[PBE0] barium lead titanium oxide (BaPb3Ti4O12) (space group I4mm) (remark: doubtful: it includes the strain energy of another functional's geometry): enthalpy of mixing ΔH_mix from the P4mm end members PbTiO3 and BaTiO3 = 2.157 meV atom⁻¹
[DFT (r2SCAN)] barium lead titanium oxide (BaPbTi2O6) (space group P4mm) (remark: doubtful: it includes the strain energy of another functional's geometry): enthalpy of mixing ΔH_mix from the P4mm end members PbTiO3 and BaTiO3 = 10.35 meV atom⁻¹